When the removal of one surface atom as GeF4(g) on initially bare Si0.5Ge0.5(100), with buckled dimers (p(2×2)), after adsorbing 4.9 HF per nm² (lateral cell area of 1.23 nm²) is calculated with HSE06//r2SCAN+rVV10 (remark: not checked against measurements; a rebuilt layer, which a real surface needn't reach; an upper bound; one random arrangement of the alloy), the ΔE_removal at the most favorable site found, with any ligands drawn from the surface is 9.85 eV.

We ran r2SCAN+rVV10 on H in place of N at the 180° domain wall on (11-20) in wurtzite AlN (the armchair inversion boundary, charge +2, one defect per 107 Å² of wall) and found that its shortest H bond length at the most stable site at the domain wall is 1.90 angstrom, its Bader charge on H at the lowest-energy domain-wall site is -0.88 e, its shortest bond length of H in the energetically favoured domain is 2.00 angstrom and its Bader charge on H in the energetically favored domain is -0.88 e.

When an F atom (bonded to B; one of 2 alike) of intact adsorbed BF3 on Ir(111) with one fcc-bound O atom per four top-layer Ir atoms (2×2 periodicity) (adsorbed at a surface density of 0.98 × 10¹⁴ per cm²) is calculated with PBEsol ΔSCF on r2SCAN+rVV10 geometries (remark: not checked against measurements; a bond of the surface opens), the chemical shift of the fluorine 1s binding energy relative to fluorine bonded to boron in BF3 vapour, corrected by adding the work function of the adsorbate-free surface is -4.37 eV.

When Ag_1 on Ni(111) is calculated with transition-state theory on r2SCAN+rVV10 with RPBE's prefactor (remark: this method missed its lab check on barriers; only a scale, as the barrier is under 3 kT), the hopping rate per path in the easiest direction at 25 °C is 1.1e+11 s⁻¹, the hopping rate per path in the easiest direction at 100 °C is 1.7e+11 s⁻¹, the hopping rate per path in the easiest direction at 250 °C is 2.9e+11 s⁻¹ and the hopping rate per path in the easiest direction at 400 °C is 3.8e+11 s⁻¹.

We ran ωB97M-V//ωB97X-D3(BJ) on the gas-phase dissociative ionization e⁻ + Mo(NtBu)2Cl2 → Mo(NtBu)2Cl + Cl⁺ + 2 e⁻ (remark: not checked against measurements) and found that its thermodynamic threshold (T = 0 K) is 17.10 eV.

When the gas-phase dissociative electron attachment e⁻ + SiH2(SMe) → SiH2⁻ + SMe is calculated with B2GP-PLYP-D3(BJ)//ωB97X-D3(BJ) (remark: not checked against measurements), the thermodynamic threshold (T = 0 K) is 1.74 eV.

When the gas-phase reaction RhCp(CO)2 + NH3 → Rh(NH2)(CO)2 + CpH is calculated with ωB97M-V//PBE0-D3(BJ) (remark: not checked against measurements), the enthalpy of reaction at 298 K is 188.1 kJ mol⁻¹, the reaction Gibbs free energy at 298 K and 1 bar is 179 kJ mol⁻¹, the reaction Gibbs free energy at 500 K and 1 bar is 172 kJ mol⁻¹ and the reaction Gibbs free energy at 700 K and 1 bar is 165 kJ mol⁻¹.

We ran scalar-relativistic r2SCAN on the isolated neutral Be–S diatomic system (spin-polarized (unrestricted), lowest state found) and found that its Nα − Nβ at R = 0.7 Å is 0.00, its Nα − Nβ at R = 0.8 Å is 0.00, its Nα − Nβ at R = 0.9 Å is 0.00, its Nα − Nβ at R = 1 Å is 0.00, its Nα − Nβ at R = 1.1 Å is 0.00 and its Nα − Nβ at R = 1.2 Å is 0.00.

When the gas-phase reaction InCpMe2 → InMe2 + Cp is calculated with PBE0-D3(BJ), the r_min(In–C), leaving ligand, reactant is 2.388 angstrom, the max. In-C bond length, leaving ligand in reactant is 3.315 angstrom, the overall Wiberg-Mayer bond order between the leaving ligand and the rest of the complex is 0.90, the total Bader charge of the departing ligand in the reactant complex is -0.52 e and the electronic dissociation energy to unrelaxed fragments is 295 kJ mol⁻¹.

When gaseous SnCl(OH)2⁺ (singlet, cation of: chlorodihydroxotin) is calculated with ωB97X-D3(BJ), the zero point energy (ZPE) is 0.772 eV, the lowest normal-mode frequency (harmonic) is 119 cm-1 and the largest harmonic wavenumber is 3811 cm-1.

When an O atom (neighbours Ga at 1.82 Å (which has 4 O), Zn at 2.01 Å (5 O), In at 2.03 Å (5 O)) in amorphous In-Ga-Zn oxide (In:Ga:Zn = 4:2:3) (defect-free, quenched sample 4) is calculated with HSE06 ΔSCF on r2SCAN geometries (remark: not checked against measurements; a learned potential made the glass), the core-electron binding energy shift ΔCEBE of O 1s from the O mean in the defect-free film is 0.06 eV.

When EtSH adsorbed on hydroxylated monoclinic HfO2(001), with 7.6 bridging OH per nm² (adsorbed without dissociation, 0.95/nm²) is calculated with r2SCAN+rVV10 (remark: not checked against measurements), the ΔE_ads (negative means binding) is -0.93 eV.